Computed values

[GGA-PBE] ScAlN2 (space group P3m1): ΔE_f = -1.41 eV atom⁻¹
[PBE+U] Na2PdCrF7 (space group Imma): ΔE_f = -2.60 eV atom⁻¹